Computed values

According to r²SCAN, β-AgLi in Pm-3m, #221 has an electronic DOS in a window of about ±0.2 eV centered on the Fermi energy of 0.272 states/eV per atom, a Drude plasma energy ħω_p averaged over directions of 7.719 eV and a ρ_0λ averaged over transport directions of 9.785 10⁻¹⁶ Ω m².
According to GGA-PBEsol, body-centered tetragonal In (+2.4% uniaxial strain along [100], other dimensions held) has a ⟨d_NN⟩ of 3.298 Å.
At the r²SCAN level, AlCo in P2_13, #198 shows a mean atomic volume of 11.8 A^3/atom.
At the GGA-PBEsol level, Sn2Ag in Fm-3m, #225 shows a Drude plasma energy ħω_p averaged over directions of 8.341 eV and a ρ_0λ averaged over transport directions of 8.653 10⁻¹⁶ Ω m².